{"formula": "Sr2MnTiO6", "sg": "Fm-3m", "case": "(110) surface, ending in half a plane of O over Sr2MnTiO2", "xc": "r2SCAN+U", "surface energy [J/m2]": 1.41}
{"formula": "Sc3Te4(100) surface", "sg": "C2/m", "case": "top layer half a layer of Sc, then Te, Te, Sc and Sc", "xc": "r2SCAN+rVV10", "surface energy [J/m2]": 0.76}
{"formula": "Sc3AsSe2", "sg": "Immm", "case": "(011) surface, ending in half a plane of Sc over Se, Sc and As", "xc": "r2SCAN", "surface energy [J/m2]": 1.05}
{"formula": "GeMg2S4(201) surface", "sg": "Pnma", "case": "top layer S (out of 3 S), then half a layer of Mg, MgS, 2 S (out of 3 S) and Ge", "xc": "r2SCAN", "surface energy [J/m2]": 0.53}
{"formula": "MgCu2-type Al2Sr(100) surface", "sg": "Fd-3m", "case": "top layer half a layer of Al, then Sr", "xc": "r2SCAN", "surface energy [J/m2]": 0.84}
{"formula": "As4CaMg5(10-12) surface", "sg": "P-3m1", "case": "top layer Mg, then Mg and As", "xc": "r2SCAN", "surface energy [J/m2]": 0.58}
{"formula": "Ag2Cr2O7 (disilver dichromate)", "sg": "P-1", "case": "(010)-oriented surface, top layer half a layer of O, then O", "xc": "r2SCAN", "surface energy [J/m2]": 0.22}
{"formula": "BaCdSb2(105) surface", "sg": "I4/mmm", "case": "top layer half a layer of Sb, then Cd", "xc": "r2SCAN+rVV10", "surface energy [J/m2]": 0.57}
{"formula": "ThReB4", "sg": "Cmmm", "case": "(131) surface, ending in 2 B over ReB", "xc": "r2SCAN", "surface energy [J/m2]": 2.26}
{"formula": "NaUP3O11", "sg": "P21/c", "case": "(010) surface, ending in NaO over 2 O", "xc": "r2SCAN", "surface energy [J/m2]": 0.36}
{"formula": "ZrRh", "sg": "Cmcm", "case": "(010) surface, ending in Rh over Zr", "xc": "r2SCAN", "surface energy [J/m2]": 1.67}
{"formula": "Al3C4Y5(100) surface", "sg": "P4/mbm", "case": "top layer Y, then Al", "xc": "r2SCAN", "surface energy [J/m2]": 1.53}
{"formula": "Sr3Al2Bi4", "sg": "C2/c", "case": "(10-1) surface, ending in AlBi over Sr", "xc": "r2SCAN+rVV10", "surface energy [J/m2]": 0.46}
{"formula": "Ca6Cu2Sn7", "sg": "C2/m", "case": "(010) surface, ending in Ca6Cu2Sn7 over Ca6Cu2Sn7", "xc": "r2SCAN", "surface energy [J/m2]": 0.85}
{"formula": "CrBr3 (chromic bromide)", "sg": "R-3", "case": "(0001)-oriented surface, top layer 3 Br, then 2 Cr", "xc": "r2SCAN+U+rVV10", "surface energy [J/m2]": 0.12}
{"formula": "B6Ba7O18Pd(11-20) surface", "sg": "R-3", "case": "top layer half a layer of Ba2O2, then Ba", "xc": "r2SCAN", "surface energy [J/m2]": 0.82}
{"formula": "Dy5Tl3", "sg": "P63/mcm", "case": "(10-10) surface, ending in Tl over Dy", "xc": "r2SCAN", "surface energy [J/m2]": 1.20}
{"formula": "BaCa2Te3", "sg": "P-3m1", "case": "(10-11) surface, ending in half a plane of Ba over Te", "xc": "r2SCAN+rVV10", "surface energy [J/m2]": 0.59}
{"formula": "Au4Ga", "sg": "Cmmm", "case": "(001) surface, ending in half a plane of Au over Au2Ga", "xc": "r2SCAN", "surface energy [J/m2]": 0.82}
{"formula": "PtSbSe", "sg": "P213", "case": "(100) surface, ending in SbSe over 2 Pt", "xc": "r2SCAN", "surface energy [J/m2]": 0.41}
{"formula": "Li4N6Si2Sr3(001) surface", "sg": "C2/m", "case": "top layer half a layer of Sr, then 2 Li", "xc": "r2SCAN", "surface energy [J/m2]": 1.07}
{"formula": "B2CNi2Tb(112) surface", "sg": "I4/mmm", "case": "top layer B, then TbNi2C", "xc": "r2SCAN", "surface energy [J/m2]": 1.68}
{"formula": "TlCu4Se3", "sg": "P4/mmm", "case": "(102) surface, ending in Cu over Cu and Se", "xc": "r2SCAN", "surface energy [J/m2]": 0.25}
{"formula": "Rh2VZn(011) surface", "sg": "Pmmm", "case": "top layer VZn, then 2 Rh", "xc": "r2SCAN", "surface energy [J/m2]": 2.14}